Q: What does r²SCAN give for polar orthorhombic (Pca21) HfO2 with Si on 6.25% of the cation sites, with the dopants filling adjacent cation planes in turn, normal to the polar phase's c axis (stress-free, Hf30Si2O64 cell, single domain, axis 1 the long one and 3 along the polarization as counted from fluorite) (remark: not checked against measurements)?
A: The stiffness coefficient C44 is 83 GPa, the stiffness coefficient C55 is 47 GPa and the stiffness coefficient C66 is 102 GPa.

Q: What does r2SCAN+rVV10 give for Hf0.5Zr0.5O2 (Pca2₁) doped with Ce at 6.25% of the cation sublattice ((111) layer strained biaxially by -1%, random alloy modelled by a single Hf15Zr15Ce2O64 SQS, no domain walls, long axis as 1 and polarization direction as 3, fluorite taken as the nonpolar reference) (remark: not checked against measurements)?
A: The stiffness coefficient C44 is 91 GPa, the stiffness coefficient C55 is 94 GPa and the stiffness coefficient C66 is 131 GPa.

Task: estimate the LDA result for polar o-Hf0.5Zr0.5O2 with 9.38% of the cations replaced by Pb and 4.69% of the O sites left vacant as compensation (stress-free, one Zr15Hf14Pb3O61 SQS, monodomain, 1 = long axis, 3 = polarization direction with fluorite as the nonpolar reference) (remark: not checked against measurements).
Answer: stiffness coefficient C44 77 GPa, stiffness coefficient C55 75 GPa and stiffness coefficient C66 93 GPa

Q: What does r²SCAN give for polar o-Hf0.5Zr0.5O2 with 12.5% of the cations replaced by Ga and 3.12% of the O sites left vacant as compensation ((001) layer strained biaxially by 0%, random alloy modelled by a single Hf14Zr14Ga4O62 SQS, no domain walls, long axis as 1 and polarization direction as 3, fluorite taken as the nonpolar reference) (remark: not checked against measurements; the polar phase is strongly distorted)?
A: The stiffness coefficient C44 is 71 GPa, the stiffness coefficient C55 is 52 GPa and the stiffness coefficient C66 is 81 GPa.